First-principles data

Calculations on monoclinic YScZn$_{4}$ (space group C2/m, No. 12) (on the lattice of YScAg4) with PBEsol yield a mean distance to the nearest neighbour of 2.818 Å and a mean distance from the Zn site to its 10 nearest neighbours of 2.952 Å.
With HSE06, we obtain for ZnMoN2 (space group P63/mmc) (+1.5% biaxial strain in the (10-10) plane, other dimensions held) a mean distance to the nearest neighbour of 2.124 Å, a shortest distance from Zn to its first shell of neighbours of 2.188 Å and a longest distance from Zn to its first shell of neighbours of 2.219 Å.